HSE06 run on Sr2VO3 (P-3m1) (remark: not the ground state) finished: maximum local spin moment = 2.454 μB
SevenNet-l3i5+D3(BJ) (machine-learned potential) run on Ca6SnGeO2 (P4/mmm), 1/1 SL finished: GH = 38.26 GPa, VRH Young's modulus = 97.10 GPa, polycrystalline Poisson's ratio ν (Hill average) = 0.269, vL (polycrystal) = 5.782 km s⁻¹, vt (polycrystal) = 3.250 km s⁻¹, Debye temperature from elastic constants = 388.6 K
PBEsol run on digallium tritelluride (I4_1md) finished: heat of formation = -0.24 eV per atom [experimental value: Ga2Te3 (α, F-43m): formation enthalpy -239 kJ/mol, or -0.495 eV/atom]
PET-OMat-S (machine-learned potential) run on SrNiAu2 (R3m) finished: heat of formation = -0.38 eV per atom
WC run on MoPt2Pd2 (C2/m) (remark: doubtful: it includes the strain energy of another functional's geometry) finished: heat of formation = -0.23 eV per atom
MS0 run on cadmium(II) oxide (Fm-3m) finished: density of electronic states g(E) within roughly 0.4 eV on either side of the Fermi level = 0.239 states/eV per atom
PBEsol run on HfZrGe4 (C2/m), 2/2 SL finished: density of electronic states g(E) within roughly 0.4 eV on either side of the Fermi level = 0.296 states/eV per atom
PBEsol run on InCrFBr2 (P4/mmm) finished: average volume per atom = 22.4 Å³/atom